DFT results

| formula | symmetry | system | method | remark | highest-frequency Γ mode without LO–TO splitting [cm^-1] |
|---|---|---|---|---|---|
| AuAgNb10 | C2/m, No. 12 | - | DFT-PBEsol | without LO-TO splitting | 229 |
| AlGaBP3 | P3m1, No. 156 | P = 4 GPa | DFT (r2SCAN) | without LO-TO splitting | 731 |
| Ba2CsO6At | R-3, No. 148 | in the RbBa2O6At lattice | DFT (r2SCAN) | without LO-TO splitting | 672 |
| InCdF3 | Pm-3m | - | vdW-DF-cx | without LO-TO splitting | 453 |
| NiSnF6 | R-3 | -1% uniaxial strain along [0001] | MACE-MPA-0 (machine-learned potential) | without LO-TO splitting | 597 |
| ScZn2LiO4 | I-42m, No. 121 | - | DFT (r2SCAN) | without LO-TO splitting | 620 |
| HfSb2 | P4/nmm | +2.25% shear strain between [110] and [001] | DFT-PBEsol | without LO-TO splitting | 206 |
| SnInCuTe4 | I-4, No. 82 | - | DFT-PBEsol | without LO-TO splitting | 178 |